Computed values

r2SCAN run on Sn2Ni4Sr (No. 140), Rh at infinite dilution (remark: it replaces Ni; with a chemical potential of 0.0 eV for the replaced atom) finished: heat of solution from its element = -0.33 eV
r²SCAN with HSE06 band edges run on Cs4Mg3H10 (Cmce), interstitial Cu, in equilibrium with the phases into which the crystal would decompose (remark: further charges may be stable) finished: formation energy with Fermi level in mid gap = 1.51 eV
r2SCAN run on AlTa3C2 MAX phase, (10-10)-oriented surface, a half layer of TaAl termination above TaC finished: surface energy = 2.81 J/m²
r2SCAN run on MnPt (P4/mmm), (100) surface, ending in Mn over Pt finished: work function = 3.03 eV
r²SCAN+rVV10 run on UP2S7 (Fddd), (111) surface, ending in half a plane of S over half a plane of S and S, from the bulk band edges finished: electron affinity = 5.44 eV
HSE06 run on hexagonal La2O3, Hf-H pair (Hf_La–H_i) (remark: a level of Hf_La–H_i(-2) may be missing) finished: binding energy (positive if they attract) (Fermi level at the conduction band's bottom) = -0.04 eV
r2SCAN run on ZnBaPF (No. 129), (101)-oriented surface, P termination above ZnF, from the bulk band edges finished: ionization potential = 4.29 eV
HSE06 run on HfSiO4 (I41/amd), Al on Si's site next to P on Si's site (remark: Al_Si–P_Si(-4) has rearranged away from the named sites; some electrons of Al_Si–P_Si(-4) may be the host's own; shallow levels aren't counted) finished: lowest stable charge = -4 e